{"formula": "Co3MoN4", "sg": "Pmn21, orthorhombic", "xc": "HISS", "remark": "doubtful: it relaxed to a cell whose proportions differ from the given one's by over 8%", "cell volume per atom [Å3/atom]": 9.8}
{"formula": "BeS", "sg": "P-3m1", "case": "-3% biaxial strain in the (0001) plane", "xc": "PBEsol+D3(BJ)", "cell volume per atom [Å3/atom]": 13.9}
{"formula": "Sr3Hf2TiPt6", "sg": "Cmmm", "xc": "r2SCAN", "cell volume per atom [Å3/atom]": 20.9}
{"formula": "Na3AgBr3I", "sg": "Pm-3m, cubic", "xc": "vdW-DF-cx", "cell volume per atom [Å3/atom]": 27.4}